Computed values

* TiNbCN (R3m), +1.12% shear, axes [1-100] and [0001]: DFT-LDA density of states within about 0.2 eV of the Fermi level 0.333 states/eV per atom, energy relative to the unstrained cell 0.890 meV/atom, shear stress 2.532 GPa
* hexagonal close-packed silver, hexagonal close-packed starting structure: SCC-DFTB (tight binding) density of states within about 0.2 eV of the Fermi level 0.354 states/eV per atom, mean Fermi velocity 11.11 10⁵ m/s, energy relative to the R-3m structure 0.84 meV/atom
* GaBPAs (P3m1), -2.4% biaxial strain in the (0001) plane: GGA-PBEsol density of states within about 0.2 eV of the Fermi level 0.174 states/eV per atom, mean Fermi velocity 4.351 10⁵ m/s, energy relative to the unstrained cell 12.85 meV/atom, mean in-plane stress, positive in tension -5.185 GPa
* Ta2WMo2 (Fmmm), +1.6% uniaxial strain along [001]: GGA-PBEsol density of states within about 0.2 eV of the Fermi level 0.552 states/eV per atom, energy relative to the unstrained cell 3.218 meV/atom, uniaxial stress, positive in tension 3.965 GPa